Simulation summary

compound  method  remark  result
interstitial Re inside the layer in free-standing monolayer 2H-MoS2  r2SCAN+rVV10  the same atoms are lower as another defect; not checked against measurements  charge-neutral formation energy, hcp Re reference 5.25 eV
out-of-plane pair of neighboring O_Te substitutions in unsupported monolayer 2H-MoTe₂  rev-vdW-DF2  not checked against measurements  zero-charge defect formation energy, reservoirs O₂ gas and elemental solid Te -4.22 eV
single P-for-Cl substitution in a free-standing monolayer of beta-ZrNCl  DFT-HSE06  not checked against measurements  formation energy when neutral (from black P and Cl2 gas) 4.62 eV
substitutional defect Nb_Sn in an unsupported 1T-SnS₂ sheet one monolayer thick  r2SCAN+rVV10  not checked against measurements  defect formation energy (DFE) at q = 0 vs. Nb(bcc) and Sn(α) -1.15 eV
free-standing puckered GeS ML with Si at one Ge site  DFT-HSE06  a lower bound, as the guest's own compounds aren't counted; not checked against measurements  formation energy of the neutral defect under Ge-rich conditions, with μ_Si referenced to diamond-structure Si 0.25 eV; formation energy of the neutral defect under S-rich conditions, with μ_Si referenced to diamond-structure Si -0.19 eV
an adatom of Al on free-standing monolayer GeSe (puckered)  DFT-HSE06  the same atoms are lower as another defect; not checked against measurements  neutral defect formation energy referenced to fcc Al 1.63 eV
free-standing InSe monolayer with an Sn adatom  rev-vdW-DF2  not checked against measurements  formation energy of the neutral defect relative to α-Sn 1.75 eV
S on Te's site in free-standing monolayer GaTe  rev-vdW-DF2  a lower bound, as the guest's own compounds aren't counted; not checked against measurements  E_form (neutral, Ga-rich, α-S reservoir) -1.11 eV; E_form (neutral, Te-rich, α-S reservoir) -0.53 eV
Fe on W's site beside O on Se's site in free-standing monolayer 2H-WSe2  rev-vdW-DF2  not checked against measurements  formation energy when neutral (from bcc Fe, O2 gas, bcc W and solid Se) 0.51 eV
NO_Se in free-standing monolayer 1T-PtSe₂  DFT-HSE06  depends on the cell's size; a hybrid suits the metal reservoir poorly; a lower bound, as the guest's own compounds aren't counted; not checked against measurements  E_form (neutral), Pt-rich, N from N₂(g) and O from O₂(g) 1.18 eV; E_form (neutral), Se-rich, N from N₂(g) and O from O₂(g) 1.96 eV
free-standing puckered SnSe ML with Al at one Sn site  DFT-HSE06  a lower bound, as the guest's own compounds aren't counted; not checked against measurements  energy of formation when neutral, tin-rich, taking aluminum from its fcc crystal -0.15 eV; energy of formation when neutral, selenium-rich, taking aluminum from its fcc crystal -0.94 eV
F on S's site in free-standing monolayer WS2 (2H) under 2% biaxial tension  DFT-HSE06  not checked against measurements  neutral-defect formation energy versus F₂(g) and α-S 0.14 eV